Ti3In in I4/mmm (+2% uniaxial strain along [001], other dimensions held) was studied in DFT (PBEsol), where its softest optical mode frequency at q = 0 (negative if unstable) equals 127.7 cm-1. CoPd2Ni in P4/mmm was studied in r2SCAN+SOC, where its DOS within ~0.2 eV of E_F equals 1.031 states/eV per atom, its largest single-site spin moment (m_max) equals 2.190 μB and its largest magnitude of the atomic orbital moment μ_L equals 0.085 μB.